LAK run on VSiGe [P3212, #153] finished: E_form = -0.17 eV/atom